Computed values

- MgCd5Te6 [P-4m2], antimony-for-tellurium substitution (Sb_Te) (site 1 of 3), 1 in 12: DFT (r2SCAN) (remark: doubtful) net μ_spin per cell 0.333 μ_B, largest on-site spin moment 0.112 μ_B
- ordered Al0.5Ga0.5N (11-20) [P3m1], 4.7 Å film: DFT (LDA) conduction band minimum below the vacuum level 4.15 eV